amorphous Al2O3 with 7.2×10¹⁴ OH/cm², reaction O-H* + MoOCl4 → O-MoOCl3* + HCl at a full inhibitor layer of aniline (bound by aniline + OH* → C6H6N* + H2O; 4.5 per nm²), less one molecule per cell,, simulation cell cross-section 1.11 nm² by optB88-vdW//r²SCAN+rVV10 (remark: not checked against measurements; one patch of a glass that a learned potential made; the slab has a lower form) => overall reaction energy, separated reactants to separated products 0.74 eV
bare Ru(0001), reaction HfCp(NMe2)3 → C11H22HfN3* + H* (by C-H scission; HfCp(NMe2)3 = (cyclopentadienyl)tris(dimethylamido)hafnium) at a full inhibitor layer of ethanol (bound by EtOH → C2H5O* + ½ H2; 5.7 per nm²), less one molecule per cell,, 1.57 nm² cell by rev-vdW-DF2//r²SCAN+rVV10 (remark: not checked against measurements; the inhibitors move aside, over an unknown barrier) => energy of the adsorbed products relative to the separated reactants 0.35 eV
the reaction CFO* → CO* + F* on Co(0001) by rev-vdW-DF2 (remark: not checked against measurements) => ΔE_rxn (species adsorbed separately) -1.33 eV
elementary step Al(CH3)Cl* + * → Al(CH3)* + Cl* on Mo(111) by rev-vdW-DF2 (remark: this method puts whole depositions too far uphill) => ΔE_rxn (species adsorbed separately) -0.20 eV